Calculated properties

Crystal & Space group & Method & Shear modulus [GPa] & Young's modulus of elasticity [GPa] \\
\hline
orthorhombic zinc silicon arsenide (ZnSiAs2) & C222 & r²SCAN & 49 & 121 \\